Crystal  Space group  Functional  DOS within ~0.2 eV of E_F [states/eV per atom]  Hill shear modulus [GPa]  E_Hill [GPa]  Elastic constant C11 [GPa]  Elastic constant C12 [GPa]  Elastic constant C13 [GPa]
SrZnPdGe2  I-4m2  GGA-PBEsol  0.334  36.93  95.96  139.0  31.48  60.91